We ran RPBE on diffusion of the Ni vacancy along the coincidence interface of Si-terminated NiSi2(111) with Si-terminated 3C-SiC(111) (coincidence-site match of 9:13 surface cells, θ = 13.9°, SiC strain 2.9%, 2.9%) (remark: the same calculation in r2SCAN missed its lab check; an idealized interface) and found that its segregation energy of the defect from the NiSi2 lattice interior (negative = trapped at the boundary) is -0.62 eV.